Calculated properties

unsupported (111) nanosheet comprising 5 cationic layers of orthorhombic Pbcn-Hf0.5Zr0.5O2, indexed on a 4.9 × 5.7 × 5.2 Å cell, Hf and Zr in alternate planes, with 1 HF taken up on each face per 48 Å² cell; r2SCAN on r2SCAN+rVV10 geometries (remark: not checked against measurements); bulk energy difference ΔE, parent phase minus monoclinic (P21/c) phase 107.4 meV per cation